Within DD-RSH-CAM, Ar<sub>i</sub> in cubic O<sub>3</sub>SrTi is found to have a distance from the Ar atom to its nearest neighbour, O (charge +2) of 2.40 Å.